{"formula": "non-crystalline SiO2 with 4.1 surface OH groups per square nanometer", "case": "reaction O-H* + HfCp(NMe2)3 → O-Hf(C5H5)(NMe2)2* + HNMe2 (HfCp(NMe2)3 = (cyclopentadienyl)tris(dimethylamido)hafnium) at a full inhibitor layer of butylphosphonic acid (bound by BuPO3H2 + OH* → PC4H10O3* + H2O; 3.4 per nm²), 1.45 nm² cell", "xc": "rev-vdW-DF2//r2SCAN+rVV10", "remark": "not checked against measurements; from a constrained structure, not a true saddle; one patch of a glass that a learned potential made; the slab has a lower form; the true top may be higher", "transition-state energy (relative to the separated reactants) [eV]": 1.98, "activation barrier (from the adsorbed state) [eV]": 2.72, "shift of the transition-state energy by the inhibitor (inhibited less uninhibited surface, each at its best site) [eV]": 3.44}
{"formula": "a-Si3N4 with 4.3 NH2/nm² and 4.3 NH/nm²", "case": "reaction [C6H5S]* + MoO2Cl2 → Cl* + [C6H5S]MoO2Cl at a full inhibitor layer of benzenethiol (bound by PhSH + NH2* → C6H5S* + NH3; 3.4 per nm²), less one molecule per cell,, 1.16 nm² cell", "xc": "rev-vdW-DF2//r2SCAN+rVV10", "remark": "not checked against measurements; its edge-sharing tetrahedra may be unusually reactive; one patch of a glass that a learned potential made; the slab has a lower form", "transition-state energy (relative to the separated reactants) [eV]": 1.13, "activation barrier (from the adsorbed state) [eV]": 1.99, "reaction energy (from the separated reactants to the adsorbed products) [eV]": -0.63, "reaction energy (from the separated reactants to the separated products) [eV]": 0.10}
{"formula": "non-crystalline Al2O3 with 7.2 surface OH groups per square nanometer", "case": "reaction MoO2Br2 → MoO2Br* + Br* at a full inhibitor layer of acetylacetone (enol) (bound by Hacac + OH* → C5H7O2* + H2O; 3.6 per nm²), less one molecule per cell,, 1.11 nm² cell", "xc": "ωB97M-V//r2SCAN+rVV10", "remark": "not checked against measurements; from a constrained structure, not a true saddle; one patch of a glass that a learned potential made; the slab has a lower form", "transition-state energy (relative to the separated reactants) [eV]": -0.11, "activation barrier (from the adsorbed state) [eV]": 1.14}
{"formula": "non-crystalline HfO2 with 6.7 surface OH groups per square nanometer", "case": "reaction HfCl4 → HfCl3* + Cl* at a full inhibitor layer of benzenethiol (bound by PhSH + OH* → C6H5S* + H2O; 4.2 per nm²), less one molecule per cell,, 1.19 nm² cell", "xc": "ωB97M-V//r2SCAN+rVV10", "remark": "not checked against measurements; one patch of a glass that a learned potential made; the top may be a constrained point on the way into the layer", "transition-state energy (relative to the separated reactants) [eV]": -0.72, "activation barrier (from the adsorbed state) [eV]": 0.89, "shift of the transition-state energy by the inhibitor (inhibited less uninhibited surface, each at its best site) [eV]": 1.82}